Simulation summary

We ran DFT-r2SCAN on an O atom (bonded to 1 Ga and 3 Zn; 3.20 Å from the defect) at an O vacancy holding one H (charge -1; as H on metal; the missing O was bonded to 3 In and 1 Zn; nearest metals Zn at 1.5 Å, Zn at 1.7 Å, Zn at 1.8 Å, Zn at 2.4 Å and Zn at 3.2 Å) in amorphous InGaZnO₄ (a-InGaZnO₄) (remark: not checked against measurements; a learned potential made the glass; metals trap two of the electrons, and in HSE06 such forms are almost never as stable as charge +1; includes a lasting rearrangement of the glass; without the cell's charged background, about 0.2 eV higher per unit of positive charge; with the core hole its sign may differ) and found that its initial-state O 1s binding-energy shift (relative to its element's mean in the defect-free film) is 0.35 eV and its initial-state O 1s binding-energy shift (relative to the same atom without the defect) is -0.09 eV.